- amorphous In-Ga-Zn oxide (In:Ga:Zn = 3:2:1), O atom (bonded to 1 In and 2 Ga; 1.69 Å from the defect) at interstitial H (charge +1; as a hydroxyl; nearest metals Ga at 2.5 Å, In at 2.6 Å, Ga at 2.6 Å, In at 2.7 Å and In at 2.8 Å): LAK on r2SCAN geometries (remark: such values missed their lab check; a learned potential made the glass) C_Q (e²qQ/h) of ¹⁷O 3.71 MHz
- non-crystalline InGaZnO4 formed by cooling at 3 kelvin per picosecond, O atom (bonded to 1 In, 1 Ga and 2 Zn; 3.03 Å from the defect) at an O vacancy with one H 2.2 Å away (charge -1; as H on metal; the missing O was bonded to 2 Ga and 1 Zn; the metals nearest to the vacant site are Ga at 1.6 Å, Ga at 1.6 Å, Zn at 2.1 Å, Ga at 3.2 Å and Zn at 3.4 Å): LAK on r2SCAN geometries (remark: such values missed their lab check; a learned potential made the glass; metals trap two of the electrons, and in HSE06 such forms are almost never as stable as charge +1) C_Q (e²qQ/h) of ¹⁷O 2.24 MHz
- amorphous Ga-Zn mixed oxide with a molar Ga-to-Zn ratio of 1:2, O atom (neighbours Zn at 1.95 Å (which has 4 O), Zn at 1.95 Å (4 O), Zn at 1.99 Å (3 O), Zn at 2.06 Å (4 O); 2.98 Å from the defect) at an O vacancy (charge 0; the missing O was bonded to 1 Ga and 2 Zn; nearest metals Zn at 1.3 Å, Ga at 1.6 Å, Zn at 1.7 Å, Zn at 3.4 Å and Ga at 3.5 Å): LAK on r2SCAN geometries (remark: such values missed their lab check; a learned potential made the glass) C_Q (e²qQ/h) of ¹⁷O 3.44 MHz, electric field gradient asymmetry parameter 0.73
- amorphous Ga-Zn mixed oxide with a molar Ga-to-Zn ratio of 5:1, O atom (bonded to 2 Ga and 1 Zn; to 3 Ga and 1 Zn without the defect; 3.62 Å from the defect) at an O vacancy (charge +2; the missing O was bonded to 3 Ga; nearest metals Ga at 2.2 Å, Ga at 2.5 Å, Ga at 2.6 Å, Ga at 3.1 Å and Zn at 3.1 Å): HSE06 on r2SCAN geometries (remark: such values missed their lab check; a learned potential made the glass) C_Q (e²qQ/h) of ¹⁷O 3.46 MHz
- In-Ga-Zn oxide (amorphous, 2:3:1 metal atomic ratio), O atom (bonded to 2 In and 1 Ga; 2.90 Å from the defect) at interstitial H (charge +1; as a hydroxyl; nearest metals Ga at 2.3 Å, In at 2.6 Å, In at 2.7 Å, In at 2.9 Å and In at 2.9 Å): r2SCAN (remark: such values missed their lab check; a learned potential made the glass) C_Q (e²qQ/h) of ¹⁷O 5.12 MHz, electric field gradient asymmetry parameter 0.21
- amorphous Ga-Zn mixed oxide with a molar Ga-to-Zn ratio of 2:1, O atom (bonded to 1 Ga and 2 Zn; 3.29 Å from the defect) at interstitial H (charge -1; as a hydroxyl; nearest metals Ga at 2.4 Å, Zn at 2.6 Å, Zn at 2.7 Å, Zn at 3.1 Å and Ga at 3.2 Å): r2SCAN (remark: such values missed their lab check; a learned potential made the glass; metals trap two of the electrons) C_Q (e²qQ/h) of ¹⁷O 5.02 MHz, electric field gradient asymmetry parameter 0.54
- amorphous Ga2O3, O atom (bonded to 3 Ga; 2.06 Å from the defect) at an O vacancy (charge +2; the missing O was bonded to 3 Ga; nearest metals Ga at 1.6 Å, Ga at 2.5 Å, Ga at 2.7 Å, Ga at 3.2 Å and Ga at 3.3 Å): r2SCAN (remark: such values missed their lab check; a learned potential made the glass) C_Q (e²qQ/h) of ¹⁷O 5.89 MHz, electric field gradient asymmetry parameter 0.18
- amorphous In-Zn mixed oxide with a molar In-to-Zn ratio of 5:1, O atom (bonded to 3 In; 2.82 Å from the defect) at an O vacancy (charge +2; the missing O was bonded to 4 In; nearest metals In at 2.4 Å, In at 2.4 Å, In at 2.5 Å, In at 2.6 Å and Zn at 3.7 Å): HSE06 on r2SCAN geometries (remark: such values missed their lab check; a learned potential made the glass) C_Q (e²qQ/h) of ¹⁷O 4.57 MHz
- In-Ga-Zn oxide (amorphous, 4:1:1 metal atomic ratio), O atom (bonded to 1 In and 2 Ga; 3.22 Å from the defect) at an O vacancy (charge +2; the missing O was bonded to 2 In and 1 Ga; nearest metals In at 2.3 Å, Ga at 2.6 Å, In at 2.8 Å, Zn at 3.0 Å and In at 3.8 Å): r2SCAN (remark: such values missed their lab check; a learned potential made the glass; the sign means little, as η is near 1) C_Q (e²qQ/h) of ¹⁷O 4.96 MHz, electric field gradient asymmetry parameter 0.99
- In-Ga-Zn oxide (amorphous, 1:2:1 metal atomic ratio), O atom (bonded to 1 Ga and 2 Zn at 1.82 to 1.93 Å) (the lower in coupling of 2 such), quenched sample no. 6, free of defects: r2SCAN (remark: such values missed their lab check; a learned potential made the glass) C_Q (e²qQ/h) of ¹⁷O 4.83 MHz, electric field gradient asymmetry parameter 0.55
- amorphous In-Zn oxide (In:Zn = 1:1), O atom (bonded to 4 In; 3.75 Å from the defect) at interstitial H (charge +1; as a hydroxyl; nearest metals In at 2.6 Å, Zn at 2.6 Å, In at 2.6 Å, In at 2.7 Å and In at 3.2 Å): HSE06 on r2SCAN geometries (remark: such values missed their lab check; a learned potential made the glass) C_Q (e²qQ/h) of ¹⁷O 2.72 MHz
- amorphous In-Ga mixed oxide with a molar In-to-Ga ratio of 2:1, O atom (bonded to 3 In and 1 Ga at 1.91 to 2.43 Å), quenched sample no. 8, free of defects: r2SCAN (remark: such values missed their lab check; a learned potential made the glass) C_Q (e²qQ/h) of ¹⁷O 3.95 MHz, electric field gradient asymmetry parameter 0.56
- amorphous In-Zn oxide (In:Zn = 2:1), O atom (bonded to 3 In and 1 Zn; 3.81 Å from the defect) at interstitial H (charge -1; as a hydroxyl; nearest metals In at 2.4 Å, In at 2.7 Å, In at 2.7 Å, In at 3.3 Å and In at 3.4 Å): HSE06 on r2SCAN geometries (remark: such values missed their lab check; a learned potential made the glass; it may ionize in a larger cell; metals trap two of the electrons, and in HSE06 such forms are almost never as stable as charge +1) C_Q (e²qQ/h) of ¹⁷O -2.26 MHz
- amorphous In-Ga mixed oxide with a molar In-to-Ga ratio of 3:1, O atom (bonded to 4 In; 3.90 Å from the defect) at an O vacancy (charge 0; the missing O was bonded to 4 In; nearest metals In at 1.5 Å, In at 2.2 Å, In at 2.2 Å, In at 2.5 Å and In at 3.7 Å): HSE06 on r2SCAN geometries (remark: such values missed their lab check; a learned potential made the glass) C_Q (e²qQ/h) of ¹⁷O 1.93 MHz
- amorphous In-Ga mixed oxide with a molar In-to-Ga ratio of 1:2, O atom (bonded to 3 Ga at 1.88 to 1.95 Å), quenched sample no. 3, free of defects: r2SCAN (remark: such values missed their lab check; a learned potential made the glass) C_Q (e²qQ/h) of ¹⁷O 6.25 MHz, electric field gradient asymmetry parameter 0.22
- amorphous In-Ga mixed oxide with a molar In-to-Ga ratio of 1:5, O atom (bonded to 1 In and 2 Ga; 2.80 Å from the defect) at an O vacancy holding one H (charge -1; as H on metal; the missing O was bonded to 1 In and 2 Ga; nearest metals Ga at 1.7 Å, In at 1.8 Å, Ga at 2.2 Å, Ga at 3.2 Å and Ga at 3.3 Å): HSE06 on r2SCAN geometries (remark: such values missed their lab check; a learned potential made the glass; metals trap two of the electrons, and in HSE06 such forms are almost never as stable as charge +1) C_Q (e²qQ/h) of ¹⁷O 5.28 MHz
- amorphous In-Ga-Zn oxide (In:Ga:Zn = 2:1:3), O atom (bonded to 4 Zn; 2.65 Å from the defect) at an O vacancy holding one H (charge -1; as H on metal; the missing O was bonded to 2 In and 2 Zn; nearest metals Zn at 1.5 Å, In at 1.7 Å, Zn at 2.1 Å, In at 2.5 Å and In at 3.5 Å): LAK on r2SCAN geometries (remark: such values missed their lab check; a learned potential made the glass; it may ionize in a larger cell; metals trap two of the electrons, and in HSE06 such forms are almost never as stable as charge +1; the sign means little, as η is near 1) C_Q (e²qQ/h) of ¹⁷O 1.22 MHz
- amorphous In-Zn mixed oxide with a molar In-to-Zn ratio of 1:2, O atom (bonded to 1 In and 3 Zn at 1.96 to 2.06 Å), quenched sample no. 4, free of defects: HSE06 on r2SCAN geometries (remark: such values missed their lab check; a learned potential made the glass; the sign means little, as η is near 1) C_Q (e²qQ/h) of ¹⁷O -2.39 MHz
- amorphous Ga-Zn mixed oxide with a molar Ga-to-Zn ratio of 1:1, O atom (bonded to 1 Ga and 3 Zn; to 1 Ga and 2 Zn without the defect; 2.84 Å from the defect) at interstitial H (charge -1; as H on metal; nearest metals Zn at 1.6 Å, Ga at 2.1 Å, Ga at 2.4 Å, Zn at 3.0 Å and Zn at 3.1 Å): HSE06 on r2SCAN geometries (remark: such values missed their lab check; a learned potential made the glass; usually not the lowest form at this charge) C_Q (e²qQ/h) of ¹⁷O -2.79 MHz
- In-Ga-Zn oxide (amorphous, 3:1:1 metal atomic ratio), O atom (bonded to 1 In, 2 Ga and 1 Zn at 1.86 to 2.50 Å), quenched sample no. 8, free of defects: HSE06 on r2SCAN geometries (remark: such values missed their lab check; a learned potential made the glass) C_Q (e²qQ/h) of ¹⁷O 2.82 MHz
- In-Ga-Zn oxide (amorphous, 10:1:1 metal atomic ratio), O atom (bonded to 2 In and 1 Ga; 3.35 Å from the defect) at an O vacancy holding one H (charge +1; as H on metal; the missing O was bonded to 2 In and 1 Ga; nearest metals Ga at 2.0 Å, In at 2.3 Å, In at 2.7 Å, Zn at 3.7 Å and Ga at 3.8 Å): LAK on r2SCAN geometries (remark: such values missed their lab check; a learned potential made the glass) C_Q (e²qQ/h) of ¹⁷O 4.64 MHz
- glassy In2O3, O atom (bonded to 4 In; 3.93 Å from the defect) at interstitial H (charge -1; as a hydroxyl; nearest metals In at 2.6 Å, In at 2.7 Å, In at 2.7 Å, In at 2.7 Å and In at 2.9 Å): r2SCAN (remark: such values missed their lab check; a learned potential made the glass; it may ionize in a larger cell; metals trap two of the electrons, and in HSE06 such forms are almost never as stable as charge +1) C_Q (e²qQ/h) of ¹⁷O 2.51 MHz, electric field gradient asymmetry parameter 0.37
- amorphous In-Ga-Zn oxide (In:Ga:Zn = 1:4:1), O atom (bonded to 3 Ga and 1 Zn; 2.89 Å from the defect) at an O vacancy (charge +2; the missing O was bonded to 1 In, 2 Ga and 1 Zn; nearest metals In at 2.4 Å, Ga at 2.5 Å, Zn at 2.7 Å, Ga at 2.8 Å and Zn at 3.2 Å): HSE06 on r2SCAN geometries (remark: such values missed their lab check; a learned potential made the glass; includes a lasting rearrangement of the glass) C_Q (e²qQ/h) of ¹⁷O -3.33 MHz